## ZrNbRuC in P-6m2
PBEsol+DMFT results
maximum long-time d-shell magnetic moment in the paramagnetic phase: 0.095 μ_B
maximum short-time (τ = 0) d-shell moment: 1.674 μ_B

## InGaTe in P3m1, (11-20) surface plane, slab thickness = 4.2 Å
DFT-LDA results
CBM depth below vacuum: 4.00 eV